## C substituting for Si near the SiO2/4H-SiC interfaces on the (0001) and (000-1) faces, model 3, in 4H-SiC, 3.2 Å from interface 1 on the Si face (0001) facing SiO2, bonded to 4 C
r2SCAN results
remark: one site in one model; the same calculation in HSE06 missed its lab check
trap energy E_T − E_V for the 0/-1 transition, with E_V of 4H-SiC: 2.33 eV